Hf2NbS8Sn (P2/m), two-dimensional structure, 2 layers / r2SCAN+D3(BJ)-ATM+SOC / work function 5.60 eV
Mo2Ni3Pt6W (Cmmm) / hybrid DFT (HSE06) / calculated band gap 0.00 eV
Zr2Ag2InSn3 (Fmmm) / PET-OMat-S (machine-learned potential) / transverse speed of sound in a polycrystal 1.818 km/s / elastic Debye temperature 218.4 K
IrCoGe2 (Fm-3m), (110) surface, 8.5 Å film / DFT (r2SCAN) / work function 4.76 eV